Computed values

Crystal  Symmetry  System  Method  Remark  Result
YLaCN$_{2}$O$_{2}$  P3m1  at 5 GPa  DFT (LDA)  -  theoretical smallest direct gap 3.798 eV
NbTi$_{2}$Sb  Ama2  -  DFT (r2SCAN)  doubtful  phonon-limited resistivity at 300 K 139 μΩ cm